First-principles data

formula & symmetry & theory & remark & result \\
\hline
Ag₅BiTe₄ & Pmmn, #59 & r2SCAN+SOC & - & spin-orbit-induced spin splitting in the valence band 0.00 meV; spin-splitting coefficient αVB 0.00 eV Å; conduction-electron spin splitting 0.00 meV; CB spin-splitting coefficient α 0.00 eV Å \\
Sr₂Zn₄GaSn₃ & P4̄m2, #115 & r²SCAN & - & volume per atom 23.2 Å^3/atom \\
Ti2Au6Al & P42/mnm & r²SCAN & - & real part of the dielectric constant at a wavelength of 633 nm 3.2; imaginary dielectric function ε2(633 nm) 14 \\
Sc6Se5S & C2/m & r²SCAN & metallic, and in good metals electrons carry most of the heat & bulk modulus divided by modulus of rigidity 1.65; longitudinal sound velocity vL 5.64 km s⁻¹; transverse speed of sound 3.27 km s⁻¹; vm 3.63 km s⁻¹; Debye temperature (ΘD) 397 K; minimum lattice thermal conductivity κ_min 0.92 W/(m K) \\
AuHf₄N₂S & P6̄m2, #187 & r²SCAN & - & real part of the dielectric constant at a wavelength of 633 nm -6.6; imaginary dielectric function ε2(633 nm) 20 \\
Ru2Rh9Pt & P4/mmm & r²SCAN & - & modulus of elasticity in shear 167 GPa; Young's modulus 420 GPa; Poisson's ratio 0.26; D_calc 13.3 g/cc; incompressibility K 290 GPa; universal anisotropy 0.25 \\
PaSnI6 & C2/m & r2SCAN+rVV10 & - & energy above the convex hull 11 meV atom⁻¹; E_coh 3.27 eV per atom; D_calc 5.25 g/cc; heat of formation with spin-orbit effects included -0.870 eV per atom \\
TiMnIr6 & P4/mmm & r²SCAN & - & Mn quadrupolar coupling magnitude 3.08 MHz; max. NQR freq. (Mn) 0.924 MHz \\
scandium tantalate & C2/c, #15 & r²SCAN & - & atomization energy per atom with SOC 7.24 eV per atom \\
Zn₃Ti₂O₇ & Cmc2₁, #36 & r²SCAN & - & conduction-band density-of-states effective mass 4.7 m_e; NC (300 K) 2.5e+20 cm⁻³; gap to the next-higher conduction band 0.00 eV; hole effective mass 3.9 m_e; density of states effective mass of holes 5.1 m_e; effective density of states in the valence band at room temperature 2.9e+20 cm⁻³ \\
PbHfO3 & Pbam & r2SCAN+SOC & - & spin-orbit-induced spin splitting in the valence band 0.00 meV; spin-splitting coefficient αVB 0.00 eV Å; conduction-electron spin splitting 0.00 meV; CB spin-splitting coefficient α 0.00 eV Å \\
NiFe3Cr2(PO4)6 & P1 & HSE06 & - & magnitude of the largest Fe magnetic moment within atomic spheres 4.00 μ_B; magnitude of the largest Cr magnetic moment within atomic spheres 2.53 μ_B; magnitude of the largest Ni magnetic moment within atomic spheres 2.11 μ_B; magnitude of the largest O magnetic moment within atomic spheres 0.23 μ_B \\